Crystal, System, Theory, Remark, "Energy gained by moving H from an interstitial site 5.8 Å into Al₀.₂₅Ga₀.₇₅N to the bound site, E_F at the gap centre of Al₀.₂₅Ga₀.₇₅N [eV]"
"Ga dangling bond (backed by three N) after H addition, near the interface of Si₃N₄ on the polar faces of Al₀.₂₅Ga₀.₇₅N", "0.6 Å deep in Al₀.₂₅Ga₀.₇₅N, measured from interface 1, its cation face (0001) adjoining Si₃N₄", DFT (r2SCAN), one site in one model; a lower structure may be missing; not checked against measurements, 0.81